Calculations on SiO2 in the SSZ-35 (STF) framework at 6 bar and 345 K with PBE-D3(BJ) yield an energy above the quartz form of 10.8 kJ/mol per T.
With PBE-D3(BJ), we obtain for CAN-type AlPO4 at 300 K and 8 bar an energy above the quartz form of 10.4 kJ/mol per T.